Computed values

crystal  space group  functional  remark  ΔEf [eV/atom]
PbSn₄Te₅ (lead tin telluride)  I4/m, No. 87  DFT (PBEsol)  -  -0.31
ordered PbS₀.₂Se₀.₈  I4/m, No. 87  rSCAN  doubtful: it includes the strain energy of another functional's geometry  -0.67
TiTa₂WN₄ (titanium tantalum tungsten nitride)  P3m1, No. 156  HSE06 hybrid DFT  -  -1.12
intermetallic CuNiAl₃  Cmcm, No. 63  r2SCAN meta-GGA  -  -0.30
intermetallic RuIr₅Ga₄  P4/mmm, No. 123  HSE06 hybrid DFT  doubtful: it includes the strain energy of another functional's geometry  -0.39
intermetallic TaRhNiZn  I4̄m2, No. 119  r2SCAN+rVV10  -  -0.43
Cr2CuN  Pmmn  PET-OMat-S (machine-learned potential)  -  -0.13
intermetallic Sr₂PtSn₆  P3̄m1, No. 164  PET-MAD-S 1.6 (machine-learned potential)  -  -0.50